First-principles data

- alpha-Al2O3 (space group R-3c), vanadium (V, which isn't a vacancy) on Al's site, charge +2, atom: Al with 6 O at 1.81 to 2.09 Å, 2.9 Å from the defect: HSE06 ΔSCF on r²SCAN geometries (remark: such values missed their lab check, which had only other elements) Al 2p binding energy shift with respect to the pristine bulk 0.90 eV